Calculated properties

Compound; Symmetry; Case; Functional; Remark; Substitutional energy [eV]
Zr₃SnN; Cmcm; P_N defect, 1 of 6 replaced; PBEsol; -; 1.5
GeSi₃C₃Sn; Pm; Sb_Sn defect, 1 of 4 replaced; optPBE-vdW; doubtful: it includes the strain energy of another functional's geometry; 1.0
Ag₅Al₆; C2/m; Ge_Al defect (next to 2 Ag and 10 Al), 1 of 18 replaced; r2SCAN; -; 0.6
CaScAu₄; P4/mmm; Li_Au defect (next to 5 Au, 4 Ca and 1 Sc), 1 of 16 replaced; BEEF-vdW; -; 0.4